Q: What does DFT (PBEsol) give for the (110) surface of HfPdAgAl (space group F-43m) (9.1 Å film)?
A: The density of states within about 0.2 eV of the Fermi energy is 0.586 states/eV per atom.

Q: What does DFT (r2SCAN) give for ScZrCoZn (space group F-43m)?
A: The ΔHf is -0.2 eV per atom.

Q: What does GAM give for In2TeSe (space group R-3m)?
A: The density of states within about 0.2 eV of the Fermi energy is 0.625 states/eV per atom and the average Fermi velocity is 6.136 10⁵ m/s.

Task: estimate the HSE12s result for the (100) surface plane of Cd3Zn2S5 (space group Imm2) (7.9 Å film).
Answer: conduction band minimum below the vacuum level 3.7 eV

Q: What does MACE-MPA-0 (machine-learned potential) give for the (010) surface plane of GaAl2P2Sb (space group Cm) (8.0 Å film)?
A: The E_surf is 0.6 J/m^2.

Task: estimate the rMS-RPBEl result for the (100) surface plane of CoCrAs2 (space group Pmn2_1) (6.9 Å film).
Answer: net magnetization 0.9 μB per atom

Task: estimate the BEEF-vdW result for a nanosheet of BiSb2GaSe6 (space group Cm) (1 layer) (remark: doubtful: it includes the strain energy of another functional's geometry).
Answer: ΔHf -0.3 eV per atom

Task: estimate the hybrid DFT (HSE06) result for a Ge_P center (next to 2 Ga and 2 In) in In3Ga2P2As3 (space group Cm) (1 in 6) (remark: doubtful: it includes the strain energy of another functional's geometry).
Answer: ΔE_sub 1.7 eV

Q: What does DFT (r2SCAN) give for an Al_Ir (q = 0) center in LaIr2Al3 (space group P6/mmm) (36-atom cell)?
A: The mean radial displacement of the defect's first coordination shell (positive outward) is 0.104 Å and the maximum atomic displacement in the host lattice is 0.264 Å.

Q: What does r²SCAN+rVV10 give for a Se_O center (site 2 of 4) in SrBi2O4 (space group C2/m) (1 in 16)?
A: The ΔE_sub is 2.2 eV.

Q: What does PBEsol0 give for Rb2Mn3S4 (space group Ibam) (remark: not the ground state)?
A: The calculated max. energy gap near EF is 3.116 eV, the calculated energy gap between occupied and unoccupied states is 3.116 eV and the largest on-site spin moment is 4.477 μ_B.

Task: estimate the r²SCAN+D3(BJ)-ATM result for a Li_i (q = 0) center in V2WMoS8 (space group P-6m2) (36-atom cell).
Answer: density of states within about 0.4 eV of the Fermi energy 0.219 states/eV per atom, spin polarization near the Fermi level -55.49 %, total magnetic moment per cell 4.762 μ_B and largest on-site spin moment 0.885 μ_B

Task: estimate the hybrid DFT (HSE06) result for an Y_Zr center in ZrIr2In (space group P4/mmm) (1 in 8).
Answer: ΔE_sub 0.0 eV

Q: What does r²SCAN+SOC give for a Sn_Ge center in Y4Ge2N (space group I4/mmm) (1 in 10)?
A: The density of states within about 0.4 eV of the Fermi energy is 0.603 states/eV per atom.

Q: What does r²SCAN+rVV10 give for a Co_Ni center in MnNiZn6 (space group P4/mmm) (1 in 4) (remark: doubtful)?
A: The total magnetic moment per cell is 14.83 μ_B.

Task: estimate the DFT (PBEsol) result for the (11-20) surface plane of η-Ti3N2 (6.0 Å film).
Answer: density of states within about 0.2 eV of the Fermi energy 0.764 states/eV per atom